* AuV$_{8}$Ta$_{3}$ (P3m1), neutral $\mathrm{Vac_{V}}$ (site 3 of 4), 36-atom cell, chemical potentials of the pure elements: DFT (PBEsol) defect formation energy 2.44 eV
* AlCr$_{4}$V, film, in (101) orientation,, ~8 Å thick: r2SCAN meta-GGA (remark: doubtful) density of electronic states g(E) within roughly 0.2 eV on either side of the Fermi level 0.656 states/eV per atom, DOS spin polarization near E$_{F}$ 25.30 %, largest local magnetic moment (spin contribution) 3.629 μ_B
* SnZn$_{5}$Ca$_{3}$Li$_{3}$ (Imm2): r2SCAN meta-GGA density of electronic states g(E) within roughly 0.4 eV on either side of the Fermi level 0.451 states/eV per atom, max. Γ phonon freq. (computed cell) 370.0 cm^-1
* BiCo$_{2}$O$_{6}$ (P$\bar{3}$1m): DFT (PBEsol) elastic stiffness coefficient c$_{13}$ 87.57 GPa, elastic stiffness coefficient c$_{33}$ 151.2 GPa, elastic stiffness coefficient c$_{44}$ 83.83 GPa, largest local magnetic moment (spin contribution) 0.533 μ_B, ν$_{H}$ 0.265, longitudinal sound velocity v$_{l}$ (polycrystalline) 5.737 km s⁻¹
* MgZnSSe (Pm), Ga substituting for Zn (next to 1 S and 3 Se), 25% Ga: HSE06 hybrid DFT theoretical widest band gap in the vicinity of the Fermi level 2.122 eV, theoretical gap between the highest occupied and lowest unoccupied levels 0.000 eV
* GaIn$_{6}$P$_{3}$As$_{4}$ (R3m), $\mathrm{Ge_{In}}$ (site 3 of 6), 5.56% Ge-doped: DFT-LDA theoretical gap between the highest occupied and lowest unoccupied levels 0.000 eV
* HfZrCS (P-3m1), neutral S vacancy, 32-atom cell: HSE06 hybrid DFT density of electronic states g(E) within roughly 0.4 eV on either side of the Fermi level 0.214 states/eV per atom
* ordered Sr$_{0.5}$Ca$_{0.5}$Si$_{0.5}$Ge$_{0.5}$N (Pm): N12 density of electronic states g(E) within roughly 0.4 eV on either side of the Fermi level 0.190 states/eV per atom
* zinc-blende ZnS (F$\bar{4}$3m), $\mathrm{Pd_{Zn}}$, 1 in every 16 substituted: vdW-DF-C09 total magnetic moment per cell 2 μ_B, largest local magnetic moment (spin contribution) 0.853 μ_B
* RhIr$_{2}$Cr (I4/mmm): r2SCAN meta-GGA (remark: doubtful: it includes the strain energy of another functional's geometry) formation energy per atom -0.12 eV per atom
* BiSb3Te6, (010) film, about 8 Å thick (on the ordered crystal's own axes), with S for the outermost Te: DFT (PBEsol) IP 4.93 eV
* Cu$_{7}$Pt$_{4}$Rh (P$\bar{3}$m1), $\mathrm{Al_{Pt}}$ (site 2 of 2), 6.25% Al-doped: DFT-LDA density of electronic states g(E) within roughly 0.4 eV on either side of the Fermi level 0.537 states/eV per atom
* SnIn$_{2}$Se (I$\bar{4}$2d): PET-OMat-S+D3(BJ) (machine-learned potential) formation energy per atom -0.17 eV per atom
* Mo$_{7}$Ta (P4/mmm), neutral $\mathrm{V_{Mo}}$ (site 1 of 4), cell size N$_{atoms}$ = 32: r2SCAN meta-GGA mean radial shift ⟨Δr⟩ of the defect's first neighbours (negative if inward) -0.016 Å, max. displacement of host atoms 0.023 Å
* Cd3Zn2S3Te2 (I-4m2), (100) surface, 4.2 Å film: DFT (PBEsol) conduction band minimum below the vacuum level 3.62 eV
* AgAu$_{2}$Nb, film, in (110) orientation,, t ≈ 8 Å, outermost Ag atoms replaced with Zn: SOGGA work function Φ 4.54 eV